Computed values

Sn15ZnFe48 [Fmm2]
functional: r2SCAN
B_0: 123 GPa

SnTe [Pnma]
functional: r2SCAN+rVV10
B_0: 25 GPa
measured: SnTe (cubic, Fm-3m): bulk modulus = 45.7 GPa (single crystal, 80 K, from single-crystal elastic constants)